Simulation summary

| formula | space group | functional | result |
|---|---|---|---|
| Co4InS8 | F-43m | r2SCAN | magnetisation 0.048 T; spin polarisation at Fermi level -54 % |
| Ac3InO6 | Cmc2_1 | r2SCAN | volume 18.1 Å³/atom |
| Sc6FeGe2 | P-62m | r2SCAN | states at the Fermi level per eV per atom of its element (Sc 3d) 0.44; states at the Fermi level per eV per atom of its element (Fe 3d) 0.18; states at the Fermi level per eV per atom of its element (Ge 4s) 0.005; states at the Fermi level per eV per atom of its element (Ge 4p) 0.087 |
| Ti3Mn4Ge4 | Immm | r2SCAN | states at the Fermi level per eV per atom of its element (Ti 3d) 0.77; states at the Fermi level per eV per atom of its element (Mn 3d) 0.64; states at the Fermi level per eV per atom of its element (Ge 4s) 0.010; states at the Fermi level per eV per atom of its element (Ge 4p) 0.19 |
| YCu3Te3 | R-3 | r2SCAN | band centre from the valence band top (filled shells, Te 5p) -3.63 eV |
| Ti4CuAuN2 | P-6m2 | r2SCAN | absorption of a small sphere in water (400 to 700 nm) 16 μm²/μm³; absorption of a small sphere in water (700 to 1350 nm) 5.1 μm²/μm³ |
| Tl2ScSbTe4 | P2/m | r2SCAN+rVV10 | electron density of states mass 0.38 m_e; effective density of conduction states at 300 K 5.9e+18 per cm³; distance to the next conduction band 0.10 eV; hole mass 0.27 m_e; hole density of states mass 0.27 m_e; effective density of valence states at 300 K 3.5e+18 per cm³ |
| InRuF6 | C2/m | r2SCAN+rVV10 | electrons per atom (filled shells, In 5s) 0.4; band centre from the valence band top (filled shells, In 5s) -7.74 eV; electrons per atom (filled shells, In 5p) 0.5; band centre from the valence band top (filled shells, In 5p) -6.50 eV; electrons per atom (filled shells, Ru 4d) 6.0; band centre from the valence band top (filled shells, Ru 4d) -2.35 eV |
| FeGeOS | Pca21 | r2SCAN | volume 17.3 Å³/atom |
| Y2RuZn16 | R3m | r2SCAN | resistivity times mean free path along worst axis 25.6 ×10⁻¹⁶ Ω m² |
| MgAl4 | Immm | r2SCAN | permittivity at 633 nm (ε1) -50; permittivity at 633 nm (ε2) 28 |
| zinc molybdate (ZnMoO4) | C2/c | r2SCAN+rVV10 | hole density of states mass 3.2 m_e; effective density of valence states at 300 K 1.5e+20 per cm³; distance to the next valence band 0.10 eV |